PBEsol predicts that orthorhombic Nb2Pd (#69) (wavelength: 633, thickness: 10) has a mean absorption of a small sphere in water from 700 to 1350 nm of 3.1 μm² per μm³ and a mean ε2 of the transitions between bands from 800 to 2500 nm of 50.9.

PBEsol gives cubic LiPt2Zn (#225) a net moment of 0.00 μB/atom.

HSE06 gives cubic Lu2SnSe4 (#227) a calculated band gap of 1.74 eV.

r2SCAN predicts that orthorhombic ZrIBr (#62) has a mean electron mass of 1.08 m_e.

r2SCAN, averaged at 300 K predicts that calcite-type gallium borate has a mean hole mass of 2.40 mₑ.

r2SCAN gives orthorhombic Mg3In (#65) a density of 3.44 g/cm³, a cohesive energy of 1.96 eV/atom and a states at Fermi level of 0.363 per eV per atom.

r2SCAN+rVV10 predicts that monoclinic Cs2CdPb4 (#5) has a density of 6.06 g/cm³ and a cohesive energy of 2.37 eV/atom.

r2SCAN predicts that cubic LiAuBi (#216) has a density of 9.85 g/cm³, an energy above competing phases of -31 meV/atom, a cohesive energy of 2.82 eV/atom and a states at Fermi level of 0.37 per eV per atom.

r2SCAN predicts that orthorhombic Zr2Al3 (#43) has a net moment of 0.00 μB/atom.

r2SCAN gives monoclinic YPd2Be5 (#12) an energy of formation of -0.39 eV/atom.

crystal optics for second-harmonic generation (r2SCAN's bands, shifted to HSE06's gap) predicts that trigonal KTiO(BO3) (#143) (wavelength: 1064) has a walk-off of the best phase-matched direction at 1064 nm of 3.0 degrees, a birefringence at 1064 nm of 0.100 and a shortest phase-matched harmonic of 316 nm.

r2SCAN predicts that rhombohedral NaGeP (#160) has a volume of 21.8 Å³/atom.